Calculated properties

According to r2SCAN, the O atom (of those within 4 Å) whose 1s level changes most at an O vacancy holding one H (charge +1) in amorphous mixed oxide of indium, gallium and zinc in the atomic proportions 1:3:6 (remark: such values missed their lab check; a learned potential made the glass; some sites include a lasting rearrangement of the glass) has a size of the quadrupole coupling C_Q of ¹⁷O (mean over 12 sites) of 3.98 MHz, a size of the quadrupole coupling C_Q of ¹⁷O (lowest of 12 sites) of 1.82 MHz, a size of the quadrupole coupling C_Q of ¹⁷O (highest of 12 sites) of 5.84 MHz and a scatter (1σ) of the size of the quadrupole coupling C_Q of ¹⁷O (over 12 sites) of 1.31 MHz. According to LAK on r2SCAN geometries, the O atom (of those within 4 Å) whose 1s level changes most at an O vacancy (charge 0) in amorphous ternary oxide containing gallium and zinc in a mole ratio of 2 to 1 (remark: such values missed their lab check; a learned potential made the glass; some sites include a lasting rearrangement of the glass) has a size of the quadrupole coupling C_Q of ¹⁷O (mean over 6 sites) of 4.62 MHz, a size of the quadrupole coupling C_Q of ¹⁷O (lowest of 6 sites) of 3.54 MHz, a size of the quadrupole coupling C_Q of ¹⁷O (highest of 6 sites) of 5.65 MHz and a scatter (1σ) of the size of the quadrupole coupling C_Q of ¹⁷O (over 6 sites) of 0.68 MHz. According to HSE06 on r2SCAN geometries, the O atom (of those within 4 Å) whose 1s level changes most at an O vacancy holding one H (charge -1; with two electrons trapped on metals) in InGaZnO4 in the amorphous state (remark: such values missed their lab check; a learned potential made the glass; some sites may ionize in a larger cell; some sites aren't minima in HSE06; some sites include a lasting rearrangement of the glass; most sites are probably less stable than at charge +1) has a size of the quadrupole coupling C_Q of ¹⁷O (mean over 47 sites) of 4.07 MHz, a size of the quadrupole coupling C_Q of ¹⁷O (lowest of 47 sites) of 1.78 MHz, a size of the quadrupole coupling C_Q of ¹⁷O (highest of 47 sites) of 6.53 MHz, a scatter (1σ) of the size of the quadrupole coupling C_Q of ¹⁷O (over 47 sites) of 1.21 MHz, a size of the quadrupole coupling C_Q of ¹⁷O (mean over the 4 sites where it's bonded to 2 Ga and 1 Zn) of 4.90 MHz and a size of the quadrupole coupling C_Q of ¹⁷O (mean over the 4 sites where it's bonded to 1 Ga and 2 Zn) of 4.25 MHz. At the HSE06 on r2SCAN geometries level, the O atom (of those within 4 Å) whose 1s level changes most at an O vacancy holding one H (charge +1) in amorphous mixed oxide of indium, gallium and zinc in the atomic proportions 4:1:1 (remark: such values missed their lab check; a learned potential made the glass; some sites include a lasting rearrangement of the glass) shows a size of the quadrupole coupling C_Q of ¹⁷O (mean over 12 sites) of 3.52 MHz, a size of the quadrupole coupling C_Q of ¹⁷O (lowest of 12 sites) of 1.83 MHz, a size of the quadrupole coupling C_Q of ¹⁷O (highest of 12 sites) of 5.65 MHz and a scatter (1σ) of the size of the quadrupole coupling C_Q of ¹⁷O (over 12 sites) of 1.24 MHz. According to HSE06 on r2SCAN geometries, the O atom (of those within 4 Å) whose 1s level changes most at an O vacancy (charge +2) in amorphous In-Ga-Zn oxide (In:Ga:Zn = 3:2:1) (remark: such values missed their lab check; a learned potential made the glass; some sites include a lasting rearrangement of the glass) has a size of the quadrupole coupling C_Q of ¹⁷O (mean over 8 sites) of 4.11 MHz, a size of the quadrupole coupling C_Q of ¹⁷O (lowest of 8 sites) of 2.11 MHz, a size of the quadrupole coupling C_Q of ¹⁷O (highest of 8 sites) of 5.70 MHz and a scatter (1σ) of the size of the quadrupole coupling C_Q of ¹⁷O (over 8 sites) of 1.33 MHz. According to LAK on r2SCAN geometries, the O atom (of those within 4 Å) whose 1s level changes most at an O vacancy holding one H (charge -1; with two electrons trapped on metals) in amorphous In-Ga-Zn oxide (In:Ga:Zn = 1:1:4) (remark: such values missed their lab check; a learned potential made the glass; most sites may ionize in a larger cell; some sites include a lasting rearrangement of the glass; most sites are probably less stable than at charge +1) has a size of the quadrupole coupling C_Q of ¹⁷O (mean over 12 sites) of 2.89 MHz, a size of the quadrupole coupling C_Q of ¹⁷O (lowest of 12 sites) of 1.06 MHz, a size of the quadrupole coupling C_Q of ¹⁷O (highest of 12 sites) of 4.73 MHz and a scatter (1σ) of the size of the quadrupole coupling C_Q of ¹⁷O (over 12 sites) of 1.00 MHz. At the r2SCAN level, the O atom (of those within 4 Å) whose 1s level changes most at an O vacancy (charge +2) in amorphous mixed oxide of indium, gallium and zinc in the atomic proportions 1:3:2 (remark: such values missed their lab check; a learned potential made the glass; some sites include a lasting rearrangement of the glass) shows a size of the quadrupole coupling C_Q of ¹⁷O (mean over the 3 sites where it's bonded to 1 In and 2 Ga) of 5.21 MHz and a size of the quadrupole coupling C_Q of ¹⁷O (mean over the 3 sites where it's bonded to 1 In, 2 Ga and 1 Zn) of 2.29 MHz. According to r2SCAN, a hydroxyl's O at interstitial H (charge +1) in amorphous ternary oxide containing indium and zinc in a mole ratio of 1 to 1 (remark: such values missed their lab check; a learned potential made the glass; some sites aren't minima in HSE06; most sites include a lasting rearrangement of the glass) has a size of the quadrupole coupling C_Q of ¹⁷O (mean over 15 sites) of 4.60 MHz, a size of the quadrupole coupling C_Q of ¹⁷O (lowest of 15 sites) of 2.02 MHz, a size of the quadrupole coupling C_Q of ¹⁷O (highest of 15 sites) of 6.91 MHz, a scatter (1σ) of the size of the quadrupole coupling C_Q of ¹⁷O (over 15 sites) of 1.43 MHz, a size of the quadrupole coupling C_Q of ¹⁷O (mean over the 5 sites where it's bonded to 2 In and 1 Zn) of 4.29 MHz and a size of the quadrupole coupling C_Q of ¹⁷O (mean over the 4 sites where it's bonded to 3 In) of 4.81 MHz. According to LAK on r2SCAN geometries, the O atom (of those within 4 Å) whose 1s level changes most at an O vacancy (charge 0) in amorphous mixed oxide of indium, gallium and zinc in the atomic proportions 3:1:2 (remark: such values missed their lab check; a learned potential made the glass; some sites may ionize in a larger cell; some sites include a lasting rearrangement of the glass) has a size of the quadrupole coupling C_Q of ¹⁷O (mean over 18 sites) of 2.91 MHz, a size of the quadrupole coupling C_Q of ¹⁷O (lowest of 18 sites) of 0.29 MHz, a size of the quadrupole coupling C_Q of ¹⁷O (highest of 18 sites) of 5.73 MHz, a scatter (1σ) of the size of the quadrupole coupling C_Q of ¹⁷O (over 18 sites) of 1.27 MHz, a size of the quadrupole coupling C_Q of ¹⁷O (mean over the 3 sites where it's bonded to 3 In and 1 Zn) of 1.61 MHz and a size of the quadrupole coupling C_Q of ¹⁷O (mean over the 3 sites where it's bonded to 1 In, 1 Ga and 2 Zn) of 2.81 MHz. At the r2SCAN level, a hydroxyl's O at interstitial H (charge -1; with two electrons trapped on metals) in amorphous ternary oxide containing indium and gallium in a mole ratio of 1 to 1 (remark: such values missed their lab check; a learned potential made the glass; some sites may ionize in a larger cell; some sites aren't minima in HSE06; most sites include a lasting rearrangement of the glass; most sites are probably less stable than at charge +1) shows a size of the quadrupole coupling C_Q of ¹⁷O (mean over the 3 sites where it's bonded to 1 In and 1 Ga) of 6.26 MHz and a size of the quadrupole coupling C_Q of ¹⁷O (mean over the 3 sites where it's bonded to 1 In and 2 Ga) of 4.65 MHz. At the r2SCAN level, the O atom (of those within 4 Å) whose 1s level changes most at an O vacancy holding one H (charge -1; with two electrons trapped on metals) in amorphous mixed oxide of indium, gallium and zinc in the atomic proportions 2:1:3 (remark: such values missed their lab check; a learned potential made the glass; some sites may ionize in a larger cell; some sites include a lasting rearrangement of the glass; most sites are probably less stable than at charge +1) shows a size of the quadrupole coupling C_Q of ¹⁷O (mean over 6 sites) of 3.55 MHz, a size of the quadrupole coupling C_Q of ¹⁷O (lowest of 6 sites) of 2.20 MHz, a size of the quadrupole coupling C_Q of ¹⁷O (highest of 6 sites) of 5.05 MHz and a scatter (1σ) of the size of the quadrupole coupling C_Q of ¹⁷O (over 6 sites) of 1.17 MHz. At the HSE06 on r2SCAN geometries level, the O atom (of those within 4 Å) whose 1s level changes most at an O vacancy holding one H (charge +1) in amorphous ternary oxide containing indium and zinc in a mole ratio of 1 to 3 (remark: such values missed their lab check; a learned potential made the glass; some sites aren't minima in HSE06; some sites include a lasting rearrangement of the glass) shows a size of the quadrupole coupling C_Q of ¹⁷O (mean over 12 sites) of 3.39 MHz, a size of the quadrupole coupling C_Q of ¹⁷O (lowest of 12 sites) of 1.16 MHz, a size of the quadrupole coupling C_Q of ¹⁷O (highest of 12 sites) of 5.22 MHz and a scatter (1σ) of the size of the quadrupole coupling C_Q of ¹⁷O (over 12 sites) of 1.16 MHz.